Simulation summary

1. orthorhombic Sc$_2$InN$_3$ [Pmmm], neutral interstitial nitrogen (N$_{\mathrm{i}}$), 24-atom cell, from the pure elements: HSE (remark: doubtful: it includes the strain energy of another functional's geometry) E$_{form}$ 3.69 eV
2. KCr4O8 [I4/m]: PBEsol+DMFT largest long-lived d-shell local moment in the paramagnetic state 2.179 μ_B, max. instantaneous d moment 2.523 μ_B
3. tetragonal Ti$_4$TaAl$_5$ [P4/mmm]: r²SCAN a 2.814 Å, length of lattice vector c 20.39 Å, calculated density 5.218 g/cc, mean distance to the closest neighbouring atom 2.814 Å, smallest interatomic separation 2.814 Å
4. tetragonal Ca$_4$PdAg(110) slab [P4/mcc], 10.4 Å film: HSE (remark: doubtful: it includes the strain energy of another functional's geometry) E$_{surf}$ 0.57 J/m2
5. trigonal Ba$_3$Ti$_2$SnO$_9$ [P$\bar{3}$m1], neutral missing oxygen atom (VO) (next to 2 Ti), 30-atom cell: r²SCAN average outward movement of the atoms coordinating the defect site 0.152 Å, greatest distance moved by any host atom 0.152 Å
6. tetragonal ZrNb$_4$Mn$_5$(110) slab [P4/mmm], 8.6 Å film: DFT-LDA E$_{vac}$ − E$_F$ 4.21 eV
7. hexagonal LiAgC$_2$(11$\bar{2}$0) slab [P$\bar{6}$m2], 9.4 Å film: HISS IP 6.91 eV
8. MoSi2-type OsAl$_2$: rSCAN average volume per atom 13.8 Å³/atom
9. tetragonal SrGa$_2$Al$_6$ [P4/mmm]: DFT-LDA density of electronic states g(E) within roughly 0.4 eV on either side of the Fermi level 0.419 states/eV per atom
10. RbLiCl2 [P4/nmm], neutral Rb vacancy, 32-atom cell: r²SCAN (remark: doubtful: the moment doesn't fit the electron count, so bands are partly filled on this k-mesh) calculated largest E$_g$ near the Fermi energy 6.006 eV, calculated energy separation between the highest filled and lowest empty states 0.000 eV
11. tetragonal AgCuAl$_3$(110) slab [I4mm], 4.0 Å film: r²SCAN+D4 calculated band gap 0.00 eV
12. cubic Sc$_3$AlO [Pm$\bar{3}$m], gallium on the aluminum site (GaAl), 1 in 8: r²SCAN a 4.367 Å, average distance from the dopant site to its 12 nearest neighbors 3.083 Å, change in average atomic volume -0.295 %